{"compound": "one N2 molecule on free-standing monolayer h-BN with a triangular nine-atom hole (six B and three N) whose 9 rim atoms each carry one H", "system": "physisorbed", "method": "r2SCAN+rVV10", "shortest distance from the molecule's N to the sheet's B [Å]": 3.71, "N-N bond length in the molecule [Å]": 1.099, "largest displacement of an atom of the sheet [Å]": 0.04, "net spin moment [μB]": 0.00}